Computed values

compound; symmetry; case; functional; remark; local moment on the Au atom (charge 0, in its PAW sphere) [μB]
ordered Ga0.875Al0.125As; F-43m; substitutional Au impurity at the Al site, ordered phase of the alloy; r2SCAN; "the spin is unsure; this charge state isn't settled"; 0.26